Simulation summary

1. half-Heusler MgPdSb: HSE06 (remark: doubtful: it includes the strain energy of another functional's geometry) heat of formation -0.77 eV atom⁻¹
2. K$_2$Mg$_2$PAs (P4mm): mBEEF heat of formation -0.80 eV atom⁻¹
3. CuAgHgGeS3Te (P1): rVV10 (remark: doubtful: it includes the strain energy of another functional's geometry) heat of formation -0.24 eV atom⁻¹
4. Cu$_3$SbTe$_2$S$_2$ (Cmm2): HSE06 heat of formation -0.19 eV atom⁻¹
5. Mg$_2$Hg$_2$SSe$_3$ (P3m1): r2SCAN heat of formation -0.86 eV atom⁻¹
6. L12 PdCu$_3$ (Pm$\bar{3}$m): optB88-vdW heat of formation -0.12 eV atom⁻¹
7. Cu$_5$Sn (F$\bar{4}$3m): r2SCAN+SOC heat of formation 0.09 eV atom⁻¹
8. In$_3$Ga$_2$AlAs$_6$ (P$\bar{4}$m2): LDA heat of formation -0.27 eV atom⁻¹
9. Hg$_2$Cd$_3$SSe$_4$ (Imm2): r2SCAN heat of formation -0.57 eV atom⁻¹
10. AgIn$_5$S$_4$Se$_4$ (P$\bar{4}$2m): r2SCAN heat of formation -0.67 eV atom⁻¹
11. LaAlS$_2$ (P2$_1$/m): r2SCAN heat of formation -1.68 eV atom⁻¹
12. Ca$_2$RhNiZn (Imm2): r2SCAN heat of formation -0.37 eV atom⁻¹